First-principles data

Within SCAN, monoclinic AuAlS2 (space group C2/c, #15) (biaxially strained by +0.75% in the (001) plane) is found to have a calculated band gap of 1.0 eV. rhombohedral Cs2K2BeAs2 (space group R-3m, #166) was studied in TM, where its volume per atom equals 38 Å³/atom. Within DFT (r2SCAN), Mg3ZnO4 (space group P4/nmm) (-2.25% biaxial strain in the (001) plane) is found to have a volume per atom of 9 Å³/atom. trigonal Li2SnF6 (space group P-31m, #162) was studied in DFT-PBEsol, where its enthalpy of formation equals -2.8 eV per atom. Within DFT (r2SCAN), YMgB4 (space group P6/mmm) (1 + 1 superlattice) is found to have a resistivity ρ at 300 K of 32 μΩ-cm. Within hybrid DFT (HSE06), trigonal Lu5YO9 (space group P31m, #157) (in the La5YO9 lattice) is found to have a calculated smallest valence-to-conduction band gap at the same k-point of 4.558 eV. monoclinic WOBr3 (space group C2/m, #12) (-2% [100] uniaxial strain) was studied in DFT (r2SCAN), where its mean density of states in a window of roughly ±0.2 eV centred on E_F equals 0.864 states/eV per atom. Within DFT (r2SCAN), tetragonal BaSr3Cl4I4 (space group I4mm, #107) (in the BaSr3Cl4Br4 lattice) is found to have a mean NN distance of 3.094 Å and a ⟨d_NN⟩ (I site, 10-fold coordination) of 3.510 Å. Within vdW-DF3-opt2, tetragonal Hf2WAu (space group P4/mmm, #123) is found to have an elastic-constant Debye temperature T_D of 234.9 K. Within evGW@r2SCAN, Tl3VO4 (space group Imm2) (-0.75% uniaxial strain along [100]) is found to have a calculated smallest valence-to-conduction band gap at the same k-point of 4.409 eV. monoclinic Cu2Ga4As2SeS3 (space group C2, #5) was studied in r2SCAN+D3(BJ), where its enthalpy of formation equals -0.6 eV per atom. cubic CaFeO3 (space group Pm-3m, #221) (in the BaFeO3 lattice) was studied in DFT (r2SCAN), where its mean NN distance equals 2.133 Å and its ⟨d_NN⟩ (Ca site, 12-fold coordination) equals 2.785 Å.